{"formula": "gas-phase reaction WO2Cl2 + (CH3)2NNH2 → WO2(CH3N(CH3)NH)Cl + HCl", "xc": "transition-state theory with Eckart tunneling on ωB97M-V//ωB97X-D3(BJ)", "remark": "this method missed its lab check on rates", "decadic logarithm of the reaction rate constant in cm³ per molecule per second at 100 °C in the high-pressure limit": -17.1, "decadic logarithm of the reaction rate constant in cm³ per molecule per second at 200 °C in the high-pressure limit": -16.8, "decadic logarithm of the reaction rate constant in cm³ per molecule per second at 300 °C in the high-pressure limit": -16.5, "decadic logarithm of the reaction rate constant in cm³ per molecule per second at 400 °C in the high-pressure limit": -16.3}
{"formula": "gas-phase protolysis NiCp2 + CH3SH → Ni(CH3S)Cp + CpH", "xc": "transition-state theory with Eckart tunneling on PBE0-D3(BJ)//ωB97X-D3(BJ)", "remark": "the same calculation in ωB97M-V missed its lab check on rates", "decadic logarithm of the reaction rate constant in cm³ per molecule per second at 100 °C in the high-pressure limit": -21.0, "decadic logarithm of the reaction rate constant in cm³ per molecule per second at 200 °C in the high-pressure limit": -19.4, "decadic logarithm of the reaction rate constant in cm³ per molecule per second at 300 °C in the high-pressure limit": -18.3, "decadic logarithm of the reaction rate constant in cm³ per molecule per second at 400 °C in the high-pressure limit": -17.6}
{"formula": "metathesis reaction Si(CH2CH3)2(CH3)2 + Zn(C2H5)2 → Si(CH2CH3)3(CH3) + Zn(C2H5)(CH3) in the gas phase", "xc": "transition-state theory with Eckart tunneling on r2SCAN-D4//ωB97X-D3(BJ)", "remark": "not checked against measurements", "decadic logarithm of the reaction rate constant in cm³ per molecule per second at 100 °C in the high-pressure limit": -45.3, "decadic logarithm of the reaction rate constant in cm³ per molecule per second at 200 °C in the high-pressure limit": -39.2, "decadic logarithm of the reaction rate constant in cm³ per molecule per second at 300 °C in the high-pressure limit": -35.3, "decadic logarithm of the reaction rate constant in cm³ per molecule per second at 400 °C in the high-pressure limit": -32.5}
{"formula": "gas-phase formation of Nb(CH3O)(CH3)3Cl and HCl from Nb(CH3)3Cl2 and CH3OH by protonolysis", "xc": "transition-state theory with Eckart tunneling on PW6B95-D3(BJ)//ωB97X-D3(BJ)", "remark": "the same calculation in ωB97M-V missed its lab check on rates", "decadic logarithm of the reaction rate constant in cm³ per molecule per second at 100 °C in the high-pressure limit": -17.8, "decadic logarithm of the reaction rate constant in cm³ per molecule per second at 200 °C in the high-pressure limit": -17.0, "decadic logarithm of the reaction rate constant in cm³ per molecule per second at 300 °C in the high-pressure limit": -16.5, "decadic logarithm of the reaction rate constant in cm³ per molecule per second at 400 °C in the high-pressure limit": -16.0}
{"formula": "the gas-phase protolysis W(NH2)3Cl2 + NH3 → W(NH2)4Cl + HCl", "xc": "transition-state theory with Eckart tunneling on ωB97M-V//ωB97X-D3(BJ)", "remark": "this method missed its lab check on rates; strong spin-orbit coupling is left out", "decadic logarithm of the reaction rate constant in cm³ per molecule per second at 100 °C in the high-pressure limit": -18.0, "decadic logarithm of the reaction rate constant in cm³ per molecule per second at 200 °C in the high-pressure limit": -17.0, "decadic logarithm of the reaction rate constant in cm³ per molecule per second at 300 °C in the high-pressure limit": -16.3, "decadic logarithm of the reaction rate constant in cm³ per molecule per second at 400 °C in the high-pressure limit": -15.9}
{"formula": "gas-phase silylation MgCp2 + SiH4 → Mg(SiH3)Cp + CpH", "xc": "transition-state theory with Eckart tunneling on PBE0-D3(BJ)//ωB97X-D3(BJ)", "remark": "not checked against measurements", "decadic logarithm of the reaction rate constant in cm³ per molecule per second at 100 °C in the high-pressure limit": -30.1, "decadic logarithm of the reaction rate constant in cm³ per molecule per second at 200 °C in the high-pressure limit": -26.3, "decadic logarithm of the reaction rate constant in cm³ per molecule per second at 300 °C in the high-pressure limit": -23.8, "decadic logarithm of the reaction rate constant in cm³ per molecule per second at 400 °C in the high-pressure limit": -21.9}
{"formula": "gas-phase oxidative addition Mo(EtCp)2 + CH3OH → MoH(CH3O)(EtCp)2", "xc": "transition-state theory with Eckart tunneling on r2SCAN-D4//ωB97X-D3(BJ)", "remark": "the same calculation in ωB97M-V missed its lab check on rates; needs a change of spin, so may be far slower; another path, which needs no crossing of spins, may set the rate; may be far slower at low pressure", "log10 of the high-pressure-limit rate constant (cm³ molecule⁻¹ s⁻¹) for the singlet pathway at 100 °C": -19.7, "log10 of the high-pressure-limit rate constant (cm³ molecule⁻¹ s⁻¹) for the singlet pathway at 200 °C": -19.0, "log10 of the high-pressure-limit rate constant (cm³ molecule⁻¹ s⁻¹) for the singlet pathway at 300 °C": -18.4, "log10 of the high-pressure-limit rate constant (cm³ molecule⁻¹ s⁻¹) for the singlet pathway at 400 °C": -18.0}
{"formula": "insertion reaction SiF4 + GeH2 → GeH2FSiF3 in the gas phase", "xc": "transition-state theory with Eckart tunneling on PW6B95-D3(BJ)//ωB97X-D3(BJ)", "remark": "the same calculation in ωB97M-V missed its lab check on rates; may be far slower at low pressure", "decadic logarithm of the reaction rate constant in cm³ per molecule per second at 100 °C in the high-pressure limit": -18.5, "decadic logarithm of the reaction rate constant in cm³ per molecule per second at 200 °C in the high-pressure limit": -17.3, "decadic logarithm of the reaction rate constant in cm³ per molecule per second at 300 °C in the high-pressure limit": -16.5, "decadic logarithm of the reaction rate constant in cm³ per molecule per second at 400 °C in the high-pressure limit": -15.9}
{"formula": "gas-phase formation of MoO2(OOH)F and HF from MoO2F2 and H2O2 by protonolysis", "xc": "transition-state theory with Eckart tunneling on r2SCAN-D4//ωB97X-D3(BJ)", "remark": "the same calculation in ωB97M-V missed its lab check on rates", "decadic logarithm of the reaction rate constant in cm³ per molecule per second at 100 °C in the high-pressure limit": -16.3, "decadic logarithm of the reaction rate constant in cm³ per molecule per second at 200 °C in the high-pressure limit": -15.9, "decadic logarithm of the reaction rate constant in cm³ per molecule per second at 300 °C in the high-pressure limit": -15.6, "decadic logarithm of the reaction rate constant in cm³ per molecule per second at 400 °C in the high-pressure limit": -15.4}
{"formula": "gas-phase reaction of Rh(C2H4)2(acac) with SiH2Cl2 to give RhH(SiHCl2)(C2H4)2(acac)", "case": "acac: acetylacetonate", "xc": "transition-state theory with Eckart tunneling on ωB97M-V//ωB97X-D3(BJ)", "remark": "this method missed its lab check on rates; may be far slower at low pressure", "decadic logarithm of the reaction rate constant in cm³ per molecule per second at 100 °C in the high-pressure limit": -17.1, "decadic logarithm of the reaction rate constant in cm³ per molecule per second at 200 °C in the high-pressure limit": -16.7, "decadic logarithm of the reaction rate constant in cm³ per molecule per second at 300 °C in the high-pressure limit": -16.5, "decadic logarithm of the reaction rate constant in cm³ per molecule per second at 400 °C in the high-pressure limit": -16.3}
{"formula": "the gas-phase ligand exchange RuH(O)F3 + SiH4 → RuH2(O)F2 + SiH3F", "xc": "transition-state theory with Eckart tunneling on ωB97M-V//ωB97X-D3(BJ)", "remark": "not checked against measurements; a species has a lower, rearranged form", "decadic logarithm of the reaction rate constant in cm³ per molecule per second at 100 °C in the high-pressure limit": -21.1, "decadic logarithm of the reaction rate constant in cm³ per molecule per second at 200 °C in the high-pressure limit": -19.5, "decadic logarithm of the reaction rate constant in cm³ per molecule per second at 300 °C in the high-pressure limit": -18.4, "decadic logarithm of the reaction rate constant in cm³ per molecule per second at 400 °C in the high-pressure limit": -17.6}
{"formula": "gas-phase formation of Ti(OH)4 and HF from Ti(OH)3F and H2O by protonolysis", "xc": "transition-state theory with Eckart tunneling on r2SCAN-D4//ωB97X-D3(BJ)", "remark": "the same calculation in ωB97M-V missed its lab check on rates", "decadic logarithm of the reaction rate constant in cm³ per molecule per second at 100 °C in the high-pressure limit": -17.7, "decadic logarithm of the reaction rate constant in cm³ per molecule per second at 200 °C in the high-pressure limit": -16.7, "decadic logarithm of the reaction rate constant in cm³ per molecule per second at 300 °C in the high-pressure limit": -16.1, "decadic logarithm of the reaction rate constant in cm³ per molecule per second at 400 °C in the high-pressure limit": -15.8}